Calculated properties

PET-OMAD-S (machine-learned potential) gives Ge1 Sn1 Te2 (Imma) an E_form of -0.18 eV/atom.
PET-OMat-S (machine-learned potential) gives Al2 Ir1 Nb1 (I4̄m2) an E_form of -0.48 eV/atom.
PBE+D3(BJ) predicts that Mo3 S6 Se2 W1 (Pm) has an E_form of -0.91 eV/atom.
DFT (PBEsol) gives Nb2 O6 Ti1 (P3̄m1) an E_form of -2.64 eV/atom.
DFT-LDA gives N4 Ta3 W1 (P3̄m1) an E_form of -1.26 eV/atom.
MS2 gives Al1 C2 Cd1 Zr4 (P6̄m2) (remark: doubtful: it includes the strain energy of another functional's geometry) an E_form of -0.66 eV/atom.
DFT (PBEsol) gives Ti3Nb (Pm-3m) (remark: doubtful: it includes the strain energy of another functional's geometry) an E_form of 0.10 eV/atom.
SevenNet-l3i5 (machine-learned potential) predicts that CoPdGe (P-62m) has an E_form of -0.33 eV/atom.
optB88-vdW predicts that Hf1 Mo1 N3 Zr1 (P3m1) (remark: doubtful: it includes the strain energy of another functional's geometry) has an E_form of -1.38 eV/atom.
DFT (PBE) predicts that Fe1 Ge2 La1 Pd1 (F222) (remark: doubtful: it includes the strain energy of another functional's geometry) has an E_form of -0.63 eV/atom.
r2SCAN meta-GGA predicts that Cr1 Nb1 O4 (Cmmm) (remark: doubtful: it includes the strain energy of another functional's geometry) has an E_form of -2.72 eV/atom.
r2SCAN meta-GGA gives NiAs-type MgSe (P6₃/mmc) an E_form of -1.45 eV/atom. In experiments on MgSe (phase not stated), the formation enthalpy is -272.9 kJ/mol, or -1.414 eV/atom.